{"compound": "Ir6BeGa4Al", "space_group": "P2_1", "system": "(130) surface plane", "method": "r2SCAN meta-GGA", "surface energy [J/m2]": 1.95}
{"compound": "Ca2BiSbO6", "space_group": "R3", "method": "HSE06 hybrid DFT", "computed least direct gap [eV]": 4.01, "computed band gap with spin-orbit coupling [eV]": 3.61}
{"compound": "Rb2NiTe2", "space_group": "C2/m", "method": "r2SCAN+rVV10", "net magnetic moment [μB/atom]": 0.00}
{"compound": "KMn2(PO4)3", "space_group": "P2_13", "method": "r2SCAN+U", "net magnetic moment [μB/atom]": 0.00}